Simulation summary

compound  space group  case  functional  result
Ti2WMoCo8  P3m1  +1.8% shear strain between [0001] and [1-100]  optPBE-vdW  D(E) averaged from about 0.4 eV below to about 0.4 eV above EF 1.495 states/eV per atom; spin polarisation near the Fermi level -17.87 %; largest atomic spin magnetic moment 1.037 μB
tetragonal PdAu₆Sn  I4/mmm  -  DFT-LDA  D(E) averaged from about 0.2 eV below to about 0.2 eV above EF 0.263 states/eV per atom